Computed values

Calculations on the reaction Li(CO)* + F* → Li vacancy + LiF(CO)(g) at a top Li atom (originally bonded to 5 F) on LiF (100) surface (1.18 nm² cell) with ωB97M-V//r2SCAN+rVV10 (remark: not checked against measurements) yield an energy to desorb the etch product of 3.94 eV.

With r2SCAN + defect scattering theory, we obtain for Cl on Si's site in TiSi2 [Fddd] (with a the shortest axis and c the longest) (remark: not checked against measurements) an isotropic average of the dilute-limit defect resistivity per at.% of 10.2 μΩ cm per at.%, an a-axis residual resistivity per atomic percent in the dilute limit of 8.75 μΩ cm per at.%, a specific residual resistivity along the b axis (dilute limit) of 10.3 μΩ cm per at.% and a c-axis residual resistivity per atomic percent in the dilute limit of 11.5 μΩ cm per at.%.

Calculations on an isolated slab with 8 metal-atom layers built from bulk ferroelectric Pca21 ZrO₂ in the (011) orientation (polar axis c, with 3 H2O taken up on each face and 1 × (H⁺ taken off on the positive face and H⁺ added on the negative face) per 38 Å² cell) with r2SCAN+rVV10 (remark: not checked against measurements; rough, as the bare film leaves this phase) yield a ΔE per cell for H₂O uptake by the bare film (ΔE < 0 is favorable) of -7.866 eV.

With PBEsol + Boltzmann transport, we obtain for Al-terminated CsCl-type NiAl(111) roughened by 0.5 monolayer of its own atoms on random lattice sites (mean of 2 samples, 128 Å² surface cell) (remark: the same calculation in r2SCAN missed its lab check on pure metals) a degree of diffuse electron scattering, 1 - p (0 when purely specular) of 0.779 and a (ρ_film − ρ0)·t/2 for a thick film with two identical surfaces of 12.19 μΩ cm nm.